monoclinic ZrO2, substitutional gallium impurity at the zirconium site, charge +2, spin 3/2, about C1 symmetry, nucleus: Zr with 7 O at 2.02 to 2.29 Å, 2.29 Å from the atom with the most spin
functional: DD-PBE0 on HSE06 geometries
remark: a lower, rearranged state exists; the isotropic part lacks core polarization
⁹¹Zr dipolar hyperfine term T (A∥ = a_iso + 2T): -0.30 MHz

ordered Hf0.5Zr0.5O2 in Pc, lanthanum-tungsten pair (La_Zr–W_Hf), polar orthorhombic phase, Hf and Zr in alternate (001) planes, charge -3, spin 1, about C1 symmetry, nucleus: Zr with 7 O at 2.06 to 2.22 Å, 3.46 Å from the atom with the most spin
functional: r²SCAN on HSE06 geometries
remark: hardly checked against measurements for such a metal; the isotropic part lacks core polarization; in a test radical the isotropic part was over 25% off the all-electron value
⁹¹Zr dipolar hyperfine term T (A∥ = a_iso + 2T): -0.42 MHz